{"formula": "Al in place of Si at the interface of SiO2 on Si(001), abrupt model", "case": "1.69×10¹⁴ per cm²", "xc": "DFT (r2SCAN)", "remark": "an idealized interface; this method failed its lab check", "segregation energy (from the interior of Si) [eV]": -1.18}
{"formula": "In_Ge substitutional defect at the interface between Al(001) and Ge(001)", "case": "impurity sheet density 1.55×10¹⁴ cm⁻²", "xc": "hybrid DFT (HSE06)", "remark": "the reference site may not be converged; an idealized interface; the same calculation in r2SCAN failed its lab check", "segregation energy (from the interior of Ge) [eV]": -0.93}
{"formula": "Be incorporated on Ga or In sites at the In₀.₂₅Ga₀.₇₅N/GaN(0001) heterojunction interface", "case": "impurity sheet density 2.85×10¹⁴ cm⁻²", "xc": "hybrid DFT (HSE06)", "segregation energy (from the interior of GaN) [eV]": -0.24, "segregation energy (from the interior of In0.25Ga0.75N) [eV]": 0.10, "partition energy (inside In0.25Ga0.75N less inside GaN) [eV]": -0.35}
{"formula": "interstitial H at the NiGe(101)/Ge(111) interface", "case": "impurity sheet density 1.79×10¹⁴ cm⁻²", "xc": "DFT (r2SCAN)", "remark": "an idealized interface; this method failed its lab check", "segregation energy (from the interior of Ge) [eV]": -1.61, "segregation energy (from the interior of NiGe) [eV]": -0.73, "partition energy (inside NiGe less inside Ge) [eV]": -0.87}
{"formula": "Mn in place of Al or Ga at the interface of AlAs on GaAs(001)", "case": "1.56×10¹⁴ per cm²", "xc": "hybrid DFT (HSE06)", "segregation energy (from the interior of GaAs) [eV]": 0.03, "segregation energy (from the interior of AlAs) [eV]": -0.09, "partition energy (inside AlAs less inside GaAs) [eV]": 0.11}
{"formula": "Sn incorporated on Al or Ga sites at the Al₀.₅Ga₀.₅As/GaAs(001) heterojunction interface", "case": "impurity sheet density 1.56×10¹⁴ cm⁻²", "xc": "hybrid DFT (HSE06)", "segregation energy (from the interior of GaAs) [eV]": -0.06, "segregation energy (from the interior of Al0.5Ga0.5As) [eV]": 0.03, "partition energy (inside Al0.5Ga0.5As less inside GaAs) [eV]": -0.09}
{"formula": "La incorporated on Ge or Si sites at the SiO₂/Si₀.₅Ge₀.₅(001) heterojunction interface", "case": "impurity sheet density 0.81×10¹⁴ cm⁻²", "xc": "DFT (r2SCAN)", "remark": "an idealized interface; this method failed its lab check", "segregation energy (from the interior of Si0.5Ge0.5) [eV]": -3.37}
{"formula": "C replacing Si at the interface between Si(001) and SiO₂, abrupt interface structure", "case": "impurity sheet density 1.69×10¹⁴ cm⁻²", "xc": "hybrid DFT (HSE06)", "remark": "an idealized interface; this method failed its lab check", "segregation energy (from the interior of Si) [eV]": -0.79, "potential step from the dopant (rise of SiO2's bands against Si's) [eV]": -0.06}
{"formula": "As in place of Si at the interface of TiSi(101) on Si(001)", "case": "0.84×10¹⁴ per cm²", "xc": "DFT (r2SCAN)", "remark": "a nearly equal site gives another shift; an idealized interface; this method failed its lab check", "segregation energy (from the interior of Si) [eV]": -0.77, "segregation energy (from the interior of TiSi) [eV]": -0.41, "shift of the electron barrier (doped less clean) [eV]": -0.16}
{"formula": "P replacing Si at the interface between C49-TiSi₂(131) and Si(111)", "case": "impurity sheet density 0.65×10¹⁴ cm⁻²", "xc": "DFT (r2SCAN)", "remark": "the reference site may not be converged; an idealized interface; this method failed its lab check", "segregation energy (from the interior of Si) [eV]": -1.11, "segregation energy (from the interior of C49-TiSi2) [eV]": -0.96}
{"formula": "Co impurity at the Ni site of the NiSi(101)/Si(111) heterointerface", "case": "impurity sheet density 1.95×10¹⁴ cm⁻²", "xc": "hybrid DFT (HSE06)", "remark": "an idealized interface; the same calculation in r2SCAN failed its lab check", "segregation energy (from the interior of NiSi) [eV]": -0.17, "shift of the electron barrier (doped less clean) [eV]": 0.05}
{"formula": "Cu as an interstitial at the interface of Ge on Si(001)", "case": "1.69×10¹⁴ per cm²", "xc": "hybrid DFT (HSE06)", "remark": "another sort of site lies lower", "segregation energy (from the interior of Si) [eV]": 0.03, "segregation energy (from the interior of Ge) [eV]": -0.38, "partition energy (inside Ge less inside Si) [eV]": 0.40}
{"formula": "interstitial fluorine atom at the interface of In₀.₅Ga₀.₅As grown on (001)-oriented InP", "case": "impurity sheet density 1.43×10¹⁴ cm⁻²", "xc": "hybrid DFT (HSE06)", "segregation energy (from the interior of InP) [eV]": -0.20, "segregation energy (from the interior of In0.5Ga0.5As) [eV]": -0.17, "partition energy (inside In0.5Ga0.5As less inside InP) [eV]": -0.03}
{"formula": "PtSi(110)/Si(111) interface with Sb substituted for Si", "case": "impurity sheet density 1.3×10¹⁴ cm⁻²", "xc": "DFT (r2SCAN)", "remark": "an idealized interface; this method failed its lab check", "segregation energy (from the interior of Si) [eV]": -1.10, "segregation energy (from the interior of PtSi) [eV]": -1.55, "partition energy (inside PtSi less inside Si) [eV]": 0.44, "shift of the electron barrier (doped less clean) [eV]": -0.08}
{"formula": "F as an interstitial at the interface of NiSi(212) on Si(001)", "case": "0.56×10¹⁴ per cm²", "xc": "DFT (r2SCAN)", "remark": "another sort of site lies lower; the contact is strongly strained; an idealized interface; this method failed its lab check", "segregation energy (from the interior of Si) [eV]": -1.34, "segregation energy (from the interior of NiSi) [eV]": -2.90}
{"formula": "interfacial Te_Ge or Te_Si defect in the Ge/Si(110) heterostructure", "case": "impurity sheet density 1.59×10¹⁴ cm⁻²", "xc": "DFT (r2SCAN)", "segregation energy (from the interior of Si) [eV]": -0.13, "segregation energy (from the interior of Ge) [eV]": 0.04, "partition energy (inside Ge less inside Si) [eV]": -0.17}
{"formula": "Er₃Si₅(11-21)/Si(001) interface with Sb substituted for Si", "case": "impurity sheet density 1.69×10¹⁴ cm⁻²", "xc": "hybrid DFT (HSE06)", "remark": "a nearly equal site gives another shift; the reference site may not be converged; a lone dopant may differ; an idealized interface; the same calculation in r2SCAN failed its lab check", "segregation energy (from the interior of Si) [eV]": -1.52, "segregation energy (from the interior of Er3Si5) [eV]": -0.44, "partition energy (inside Er3Si5 less inside Si) [eV]": -1.08}
{"formula": "C in place of Si at the interface of WSi2(110) on Si(111)", "case": "0.49×10¹⁴ per cm²", "xc": "DFT (r2SCAN)", "remark": "the contact is strongly strained; an idealized interface; this method failed its lab check", "segregation energy (from the interior of Si) [eV]": -0.86, "segregation energy (from the interior of WSi2) [eV]": -3.02}
{"formula": "Se in place of Ge or Si at the interface of NiSi0.5Ge0.5(010) on Si0.5Ge0.5(001)", "case": "1.62×10¹⁴ per cm²", "xc": "hybrid DFT (HSE06)", "remark": "a nearly equal site gives another shift; an idealized interface; the same calculation in r2SCAN failed its lab check", "segregation energy (from the interior of Si0.5Ge0.5) [eV]": -1.38, "segregation energy (from the interior of NiSi0.5Ge0.5) [eV]": -0.66, "partition energy (inside NiSi0.5Ge0.5 less inside Si0.5Ge0.5) [eV]": -0.72, "shift of the electron barrier (doped less clean) [eV]": -0.05}
{"formula": "Pt substituting for Zr at the ZrB₂(0001)/GaN(0001) interface", "case": "impurity sheet density 2.85×10¹⁴ cm⁻²", "xc": "DFT (r2SCAN)", "remark": "a lone dopant may differ; an idealized interface; this method failed its lab check on Si and Ge", "segregation energy (from the interior of ZrB2) [eV]": -2.82}
{"formula": "Zr in place of Ti at the interface of TiSi(101) on Si(001)", "case": "1.69×10¹⁴ per cm²", "xc": "hybrid DFT (HSE06)", "remark": "an idealized interface; the same calculation in r2SCAN failed its lab check", "segregation energy (from the interior of TiSi) [eV]": -0.04, "shift of the electron barrier (doped less clean) [eV]": -0.01}
{"formula": "NiSi(101)/Si(111) interface with C substituted for Si", "case": "impurity sheet density 1.95×10¹⁴ cm⁻²", "xc": "hybrid DFT (HSE06)", "remark": "another sort of site lies lower; a lone dopant may differ; an idealized interface; the same calculation in r2SCAN failed its lab check", "segregation energy (from the interior of Si) [eV]": -0.53, "segregation energy (from the interior of NiSi) [eV]": -2.65, "partition energy (inside NiSi less inside Si) [eV]": 2.12, "shift of the electron barrier (doped less clean) [eV]": 0.26}
{"formula": "La in place of Ni at the interface of NiSi2(001) on Si(001)", "case": "1.69×10¹⁴ per cm²", "xc": "DFT (r2SCAN)", "remark": "another sort of site lies lower; a lone dopant may differ; an idealized interface; this method failed its lab check", "segregation energy (from the interior of NiSi2) [eV]": -3.32}
{"formula": "TiSi(010)/Si(110) interface with In substituted for Si", "case": "impurity sheet density 1.59×10¹⁴ cm⁻²", "xc": "DFT (r2SCAN)", "remark": "the contact is strongly strained; the reference site may not be converged; an idealized interface; this method failed its lab check", "segregation energy (from the interior of Si) [eV]": -1.55, "segregation energy (from the interior of TiSi) [eV]": -2.55, "partition energy (inside TiSi less inside Si) [eV]": 1.00}